Computed values

[r²SCAN] MgZr4Pd5 (P4/mmm): optical dielectric constant (real part, 633 nm) = -8.0, ε″(633 nm) = 8.4
[r²SCAN] CaIr2Al2 (P4/mbm): optical dielectric constant (real part, 633 nm) = -2.6, ε″(633 nm) = 15